DFT results

| compound | symmetry | case | functional | result |
|---|---|---|---|---|
| Ir3V | I4/mmm | - | r2SCAN | density of states N(E) averaged over approximately EF ± 0.2 eV 0.669 states/eV per atom; mean carrier speed at the Fermi energy 4.385 10⁵ m/s |
| palladium (Pd) | - | (110)-oriented film, around 8 angstroms thick, outermost palladium swapped out for copper | PBE | density of states N(E) averaged over approximately EF ± 0.2 eV 1.404 states/eV per atom |